Calculated properties

* clean monoclinic HfO2(001) surface, surface Hf atom (bonded to 5 O, and to C of the adsorbate; 0.8 Å below the adsorbate-free surface's top heavy atom) beside intact adsorbed AlMe3, surface concentration Γ = 0.95 nm⁻²: PBEsol ΔSCF on r2SCAN+rVV10 geometries (remark: its lab check passed, but had no case like this; the surface is metastable, as it has a lower form; its calibration, in a metal, may not carry over; at best metastable, as a reacted form is lower; less sure for a transition metal in a compound) Hf 4f7/2 core-level binding energy (CLBE, from the surface's pre-adsorption vacuum level, aligned to one measured peak) 21.86 eV